Calculated properties

We ran PET-OMat-S (machine-learned potential) on Ge1 Mn1 Sr1 (P4/nmm) and found that its highest zone-center phonon frequency of the computed cell is 264.4 cm-1.
We ran HSE06 on Ba8 O1 P4 S1 (C2/m) and found that its highest zone-center phonon frequency of the computed cell is 343.4 cm-1.
When I1 Sb1 Te1 (P21/m) is calculated with rVV10, the highest zone-center phonon frequency of the computed cell is 162.9 cm-1.
We ran HSE06 on ordered Mg0.25Cd0.5Hg0.25S0.5Se0.5 (Pm) and found that its highest zone-center phonon frequency of the computed cell is 325.8 cm-1 and its mixing enthalpy with respect to Pmm2 Cd3HgS2Se2 and Pmm2 Mg3HgS2Se2 is 0.923 meV/atom.
We ran r2SCAN+D3(BJ) on P2S3 (P-1) (on the lattice of As2S3) and found that its highest zone-center phonon frequency of the computed cell is 485.7 cm-1.
When cubic boron arsenide (F-43m) is calculated with r2SCAN+D3(BJ)-ATM, the highest zone-center phonon frequency of the computed cell is 703.3 cm-1.
When Ca2GaSbO6 (I4/m) is calculated with MACE-MPA-0 (machine-learned potential), the highest zone-center phonon frequency of the computed cell is 741.4 cm-1.
When La2AlGaO6 (R-3) is calculated with PBEsol, the highest zone-center phonon frequency of the computed cell is 728.6 cm-1.
When calcium zinc oxysulfide (CaZnOS) (P3m1) is calculated with PBEsol, the highest zone-center phonon frequency of the computed cell is 527.4 cm-1.
When Cd2 S1 Se1 Te1 Zn1 (C2) is calculated with HSE06, the highest zone-center phonon frequency of the computed cell is 274.5 cm-1 and the mixing enthalpy with respect to Imm2 Cd2ZnS2Te and Imm2 Cd2ZnSe2Te is 0.452 meV/atom.
When aluminum antimonide (AlSb) (Pa-3) is calculated with PBEsol (remark: doubtful: differences from other cells or methods may come from unequal k-meshes, smearings or other settings), the highest zone-center phonon frequency of the computed cell is 298.6 cm-1.
We ran MACE-MPA-0 (machine-learned potential) on ZrCuGaSn (P-1) and found that its highest zone-center phonon frequency of the computed cell is 216.9 cm-1.
We ran r2SCAN on ordered MgBiS2I0.5Br0.5 (Cm) and found that its highest zone-center phonon frequency of the computed cell is 311.9 cm-1 and its mixing enthalpy with respect to C2/m MgBiS2Br and C2/m MgBiS2I is -2.603 meV/atom.
We ran MACE-MPA-0 (machine-learned potential) on Ag2 Au1 La2 Zn1 (Cm) and found that its highest zone-center phonon frequency of the computed cell is 148.7 cm-1.
We ran HSE06 on Br1 Cl3 Ge1 Na2 (Amm2) and found that its highest zone-center phonon frequency of the computed cell is 211.4 cm-1.
When η-manganese(II) nitride ((001) biaxial strain, ε = +1.5%) is calculated with PET-OMat-S (machine-learned potential), the highest zone-center phonon frequency of the computed cell is 561.4 cm-1, the E(ε) − E(0) is 4.614 meV/atom and the ⟨σ∥⟩ (tension positive) is 4.634 GPa.